Simulation summary

We ran HISS on H_i close to the Si(111)–SiO2 boundary (depth of 3.4 Å in amorphous SiO2 from interface 1, 1 O neighbor(s) in charge state +1, 1 Si neighbor(s) in charge state -1) (remark: one site in one model; includes a wider rearrangement of the stack; its rebonding leaves an atom further out short of a bond; the H stays a proton, with its electrons on the stack's own atoms; the same calculation in HSE06 missed its lab check) and found that its effective correlation energy U (negative for negative-U behavior), charge state 0 is -0.81 eV.
When B diffusion from a deeper to a shallower site at Al/Co-terminated CoAl(110) (1.5 B atoms/nm², from the lowest-energy site at a depth of 2.15–4.3 Å to the lowest-energy site within 2.15 Å below the surface) is calculated with rev-vdW-DF2 (remark: not checked against measurements; a whole plane shifted sideways, so it may depend on the slab's size; not the effective barrier, as the route passes a lower minimum that would trap the atom), the energy of the saddle point relative to the starting site, without zero-point energy is 0.59 eV.
We ran RPBE//rev-vdW-DF2 on AlH(CH3)2 adsorbed on Al-terminated Al3Ti(110) precovered with 6.4 I per nm² (1.4 nm² cell) (remark: the same calculation in rev-vdW-DF2 missed its lab check on clean surfaces; the surface itself rearranges; the layer rearranges into a lower form than its reference; an adsorbed state may be short-lived; the layer has a lower arrangement that the search missed) and found that its binding energy to the surface (negative if bound) is 0.05 eV.
We ran RPBE//rev-vdW-DF2 on the reaction Ir(EtCp)(chd)* + H* → Ir(chd)* + EtCpH* on Ir(100) (EtCpH: 1-ethylcyclopentadiene, chd: 1,3-cyclohexadiene) (remark: an adsorbed state has a lower form, perhaps behind a barrier; only an estimate, as no saddle converged) and found that its activation barrier with respect to the separately adsorbed reactants is 0.52 eV.